Calculated properties

With r2SCAN+rVV10, we obtain for a (1 0 0)-oriented surface of Sr<sub>4</sub>Sb<sub>2</sub>Se (I-42d, #122) (alternative termination) (remark: may be polar) a specific surface energy of 0.9 J/m^2.
Calculations on Zr<sub>2</sub>Rh<sub>2</sub>GeTe (P-4m2, #115) with DFT (PBEsol) yield a ΔH<sub>f</sub> of -0.9 eV/atom.
Calculations on Zn<sub>2</sub>SiS<sub>4</sub> (I-4, #82) with r2SCAN+rVV10 yield a magnetic moment of 0.0 μB per atom.
With r2SCAN meta-GGA, we obtain for Na<sub>4</sub>Li<sub>8</sub>Sn<sub>3</sub>Sb (R3m, #160) a mass per unit volume of 3.13 g/cc, an energy above the lowest-energy combination of other phases of 31 meV atom⁻¹, an atomisation energy per atom of 2.25 eV/atom and a total DOS at the Fermi energy of 0.15 per eV per atom.
Calculations on the (01-13) surface of Ca3Bi2Sc3Se4 (P-3m1) with r2SCAN+rVV10 yield a work function Φ of 2.9 eV.
Calculations on CaAu6Bi2 (P-3m1) with DFT (PBEsol) yield a mass per unit volume of 14.08 g/cc, an energy above the lowest-energy combination of other phases of 117 meV atom⁻¹ and a total DOS at the Fermi energy of 0.42 per eV per atom.
With r2SCAN meta-GGA, we obtain for a (10-12)-oriented surface of TiMo<sub>2</sub> (P-3m1, #164) a work function Φ of 3.8 eV.
Calculations on ThP (Fm-3m) with r2SCAN, from the Fermi surface yield a mean plasma frequency of 5.68 eV.
Calculations on Li<sub>4</sub>CuAgSb<sub>2</sub> (Pmma, #51) with r2SCAN+rVV10 yield a computed band-gap energy of 0.0 eV.
Calculations on HfMoTe<sub>2</sub>S<sub>2</sub> (P3m1, #156) with r2SCAN meta-GGA yield a mass per unit volume of 6.36 g/cc, an energy above the lowest-energy combination of other phases of 7 meV atom⁻¹ and an atomisation energy per atom of 4.79 eV/atom.
With r2SCAN meta-GGA, we obtain for Be4O3(SeO4) (P1) a mean atomic volume of 10 Å³/atom.
With r2SCAN meta-GGA, we obtain for alpha-Ti<sub>3</sub>SiC<sub>2</sub> a magnetic moment of 0.0 μB per atom.
Calculations on GaGe<sub>2</sub>P (I-42d, #122) (carriers: electrons) with HSE06 with spin-orbit coupling where it matters, at 300 K yield an electron density-of-states effective mass (HSE06) of 0.50 mₑ.
With r2SCAN+U, we obtain for Rb3MoO4 (Pnma) a mean atomic volume of 21 Å³/atom.
With a learned potential, harmonic, on a structure that the potential relaxed and DFT didn't, we obtain for Na3C4S (Immm) a minimum optical mode frequency at Γ from a machine-learning force field (MLFF, imaginary modes negative) of 31 cm⁻¹, a highest zone-centre mode wavenumber from an ML force field neglecting LO/TO splitting of 1383 cm⁻¹, a lowest phonon frequency at cell-doubling wavevectors from a machine-learning potential (negative if imaginary) of 14 cm⁻¹, a frequency of the most unstable phonon mode with a machine-learned interatomic potential (negative, or 0 if all modes are stable) of 0 cm⁻¹, a highest phonon frequency from a machine-learned interatomic potential of 1480 cm⁻¹ and a MLIP-predicted mean phonon wavenumber of 501 cm⁻¹.
Calculations on Cu<sub>2</sub>CdSiSeS<sub>3</sub> (Cm, #8) with r2SCAN meta-GGA yield a computed Kane energy E<sub>P</sub> of the lowest direct interband transition of 2.03 eV.
With r2SCAN+D4, we obtain for Ge<sub>4</sub>SeS<sub>3</sub> (P-1, #2) a mean atomic volume of 22 Å³/atom.
Calculations on Ca<sub>8</sub>Cr<sub>3</sub>RhV<sub>4</sub>O<sub>24</sub> (P-1, #2) with r2SCAN+U yield a magnetic moment of 0.0 μB per atom.
Calculations on Mg<sub>3</sub>Sn<sub>6</sub>As<sub>8</sub> (P4<sub>3</sub>32, #212) with HSE06 hybrid DFT yield a computed smallest direct gap of 1.55 eV.
With r2SCAN meta-GGA, we obtain for SrYNiH5 (P21/m) a bulk elastic modulus of 62 GPa.
With r2SCAN+U, we obtain for LiVO<sub>2</sub> (Cmc2<sub>1</sub>, #36) a magnetic moment of 0.0 μB per atom.
With r2SCAN meta-GGA, we obtain for a (0 0 1)-oriented surface of TlBaLaSc<sub>2</sub>Se<sub>2</sub>S<sub>4</sub> (P-1, #2) a specific surface energy of 0.5 J/m^2.
With a learned potential, quasi-harmonic to first order, on a structure that the potential relaxed and DFT didn't, we obtain for TiNi (Fd-3m, #227) an axial thermal expansivity (1/c)(dc/dT) at room temperature from an ML potential of 9.7 ×10⁻⁶ K⁻¹. Experiment gives TiNi (phase not stated) a linear thermal expansion coefficient of 6.6 10⁻⁶/K (martensite phase).
Calculations on Ag<sub>2</sub>WMoO<sub>6</sub> (Fm-3m, #225) with r2SCAN meta-GGA yield a ΔH<sub>f</sub> of -1.6 eV/atom.